Within DFT (LDA), ordered Sr2Si0.5Ge0.5O4 in Cmmm (remark: doubtful) is found to have a harmonic mean of the directional hole effective masses of 1.315 m_0.